| formula | space group | functional | result |
|---|---|---|---|
| SnAg2Si3As6 | #1 | DFT (PBEsol) | isotropic shear modulus μ (Hill approximation) 26.49 GPa; Hill-averaged Young's modulus 70.00 GPa; highest Γ-point phonon frequency of the simulation cell 394.1 cm^-1; alloy formation enthalpy from the Cc parent compounds AgSn2As3 and AgSi2As3 9.380 meV atom⁻¹; Poisson's ratio (Hill) 0.321; vL (polycrystal) 4.411 km/s |
| Pt5Se3S | #1 | PET-MAD-S 1.6 (machine-learned potential) | isotropic shear modulus μ (Hill approximation) 52.32 GPa; Hill-averaged Young's modulus 139.4 GPa; highest Γ-point phonon frequency of the simulation cell 329.7 cm^-1; alloy formation enthalpy from the P21/c parent compounds Pt5Se4 and Pt5S4 3.116 meV atom⁻¹; Poisson's ratio (Hill) 0.332; vL (polycrystal) 4.082 km/s |
| AlFe4Hf5 | #123 | PET-OMat-S (machine-learned potential) | isotropic shear modulus μ (Hill approximation) 57.86 GPa; Hill-averaged Young's modulus 152.9 GPa; elastic constant C11 239.9 GPa; elastic constant C12 78.39 GPa; elastic constant C13 118.1 GPa; elastic constant C33 178.8 GPa |
| Ga2CuAuO4 | #187 | DFT (PBEsol) | isotropic shear modulus μ (Hill approximation) 60.45 GPa; Hill-averaged Young's modulus 162.3 GPa; elastic constant C11 250.4 GPa; elastic constant C12 95.54 GPa; elastic constant C13 111.5 GPa |
| Cd4Mg2Te3Se3 | #1 | PET-OMat-S (machine-learned potential) | isotropic shear modulus μ (Hill approximation) 14.16 GPa; Hill-averaged Young's modulus 37.89 GPa; highest Γ-point phonon frequency of the simulation cell 271.1 cm^-1; alloy formation enthalpy from the Cc parent compounds MgCd2Te3 and MgCd2Se3 9.139 meV atom⁻¹; Poisson's ratio (Hill) 0.338; vL (polycrystal) 3.466 km/s |
| La2Y2BiSb | Imma | SevenNet-l3i5 (machine-learned potential) | isotropic shear modulus μ (Hill approximation) 14.35 GPa; Hill-averaged Young's modulus 39.65 GPa; highest Γ-point phonon frequency of the simulation cell 155.7 cm^-1; alloy formation enthalpy from the P4/nmm parent compounds LaYBi and LaYSb 2.002 meV atom⁻¹; Poisson's ratio (Hill) 0.382; vL (polycrystal) 3.310 km/s |
| Cd2PbGeP4 | I-4 | DFT-LDA | isotropic shear modulus μ (Hill approximation) 32.24 GPa; Hill-averaged Young's modulus 83.99 GPa; highest Γ-point phonon frequency of the simulation cell 362.1 cm^-1; Poisson's ratio (Hill) 0.302; vL (polycrystal) 4.553 km/s; transverse elastic wave velocity in the polycrystal 2.423 km/s |
| Sc4GeTe4 | C2/m | PET-MAD-S 1.6 (machine-learned potential) | isotropic shear modulus μ (Hill approximation) 34.59 GPa; Hill-averaged Young's modulus 82.70 GPa; Poisson's ratio (Hill) 0.196; vL (polycrystal) 4.182 km/s; transverse elastic wave velocity in the polycrystal 2.573 km/s; Debye temperature (elastic) 282.0 K |
| Ga4NiCo3Pt4 | #2 | PET-OMat-S (machine-learned potential) | isotropic shear modulus μ (Hill approximation) 56.93 GPa; Hill-averaged Young's modulus 153.8 GPa; highest Γ-point phonon frequency of the simulation cell 227.9 cm^-1; alloy formation enthalpy from the C2/m parent compounds PtNiGa and PtCoGa 6.072 meV atom⁻¹; Poisson's ratio (Hill) 0.350; vL (polycrystal) 4.341 km/s |
| In2CuAsTe2 | #22 | PET-OMat-S+D3(BJ) (machine-learned potential) | isotropic shear modulus μ (Hill approximation) 19.83 GPa; Hill-averaged Young's modulus 52.49 GPa; Poisson's ratio (Hill) 0.324; vL (polycrystal) 3.598 km/s; transverse elastic wave velocity in the polycrystal 1.838 km/s; Debye temperature (elastic) 198.7 K |
| BiInTi4N2 | #187 | PET-OMAD-S (machine-learned potential) | isotropic shear modulus μ (Hill approximation) 62.62 GPa; Hill-averaged Young's modulus 161.9 GPa; elastic constant C11 222.7 GPa; elastic constant C12 81.30 GPa; elastic constant C13 90.08 GPa; elastic constant C33 202.4 GPa |
| SrAl2S4 | Cccm | DFT (r2SCAN) | isotropic shear modulus μ (Hill approximation) 25.32 GPa; Hill-averaged Young's modulus 62.84 GPa; Poisson's ratio (Hill) 0.241; vL (polycrystal) 5.238 km/s; transverse elastic wave velocity in the polycrystal 3.060 km/s; Debye temperature (elastic) 351.9 K |
| PtRhW | #44 | PET-OMat-S (machine-learned potential) | isotropic shear modulus μ (Hill approximation) 132.9 GPa; Hill-averaged Young's modulus 344.4 GPa; Poisson's ratio (Hill) 0.296; vL (polycrystal) 5.082 km/s; transverse elastic wave velocity in the polycrystal 2.736 km/s; Debye temperature (elastic) 368.5 K |
| AuCu2Ni8 | #12 | PET-OMat-S (machine-learned potential) | isotropic shear modulus μ (Hill approximation) 68.26 GPa; Hill-averaged Young's modulus 182.2 GPa; highest Γ-point phonon frequency of the simulation cell 264.9 cm^-1; alloy formation enthalpy from the C2/m parent compounds Ni8Cu3 and Ni8Au3 -0.294 meV atom⁻¹; Poisson's ratio (Hill) 0.335; vL (polycrystal) 5.159 km/s |
| AgBC4P4 | P-43m | DFT (r2SCAN) | isotropic shear modulus μ (Hill approximation) 2.10 GPa; Hill-averaged Young's modulus 6.16 GPa; elastic constant C11 31.39 GPa; elastic constant C12 28.20 GPa; elastic constant C44 2.54 GPa; Poisson's ratio (Hill) 0.465 |
| MoZrHfO6 | #8 | MACE-MPA-0+D3(BJ) (machine-learned potential) | isotropic shear modulus μ (Hill approximation) 88.16 GPa; Hill-averaged Young's modulus 231.5 GPa; highest Γ-point phonon frequency of the simulation cell 724.5 cm^-1; Poisson's ratio (Hill) 0.313; vL (polycrystal) 6.622 km/s; transverse elastic wave velocity in the polycrystal 3.454 km/s |